Calculated properties

Within LAK + defect scattering theory, off-center Ar on the Nb site in Nb (Im-3m, no. 229) is found to have a Δρ0/c in the dilute limit of 7.22 μΩ cm per at.%.